Simulation summary

Calculations on an added Al atom (bonded to 3 O at 1.83 to 1.92 Å and 1 Ti at 2.88 Å; 2.8 Å into the orthorhombic Hf0.5Zr0.5O2 from the electrode's outer plane that the polarization points towards) at Al on Zr's site (2.8 Å into the orthorhombic Hf0.5Zr0.5O2 from the electrode's outer plane that the polarization points towards) in a stack of TiN(111)/o-Hf0.5Zr0.5O2/TiN(111) capacitor with r2SCAN ΔSCF (remark: atoms' shifts narrowly missed their lab check; one small model of the interface; the stack's own moments are left out; the oxide's binding energies are probably too high) yield a Fermi-level-referenced Al 2p binding energy (calibrated with one measured line) of 74.48 eV.
With PBEsol ΔSCF on r2SCAN geometries, we obtain for an Al atom (bonded to 1 N at 1.81 Å and 3 O at 1.81 to 1.84 Å; bonded to the added N; 3.6 Å into the amorphous Al2O3 from the electrode's outer plane) at N on O's site (2.1 Å into the amorphous Al2O3 from the electrode's outer plane) in a stack of amorphous Al2O3 capacitor with TiN(001) electrodes (remark: atoms' shifts narrowly missed their lab check; one small model of the interface; the stack has a lower, rebuilt form; the oxide's binding energies are probably too high) a Fermi-level-referenced Al 2p binding energy (calibrated with one measured line) of 75.30 eV.
With PBEsol ΔSCF on r2SCAN geometries, we obtain for an Al atom (bonded to 4 O at 1.76 to 2.04 Å and 1 N at 1.85 Å; bonded to the added N; 2.6 Å into the amorphous Al2O3 from the electrode's outer plane) at N on O's site (1.0 Å outside the electrode's outer plane) in a stack of Mo(110)/a-Al2O3/Mo(110) stack with 6.2 extra O atoms per nm² (remark: atoms' shifts narrowly missed their lab check; one small model of the interface; the stack has a lower, rebuilt form; includes a wider rearrangement of the stack; atoms move off their sites; the oxide's binding energies are probably too high) a Fermi-level-referenced Al 2p binding energy (calibrated with one measured line) of 74.22 eV.